Computed values

crystal  space group  system  method  calculated band gap [eV]  measured
CaSc2AlO  P4/mmm  -  HSE12s  0.00  -
IrB  P-6m2  -  SCAN  0.00  -
chalcopyrite ZnSiAs2  I-42d  under an applied pressure of 2 GPa  LDA  1.01  ZnSiAs2 (chalcopyrite, I-42d) at ambient pressure: band gap 1.74 eV (300 K)
KLiCdS2  P3m1  -  r2SCAN  2.13  -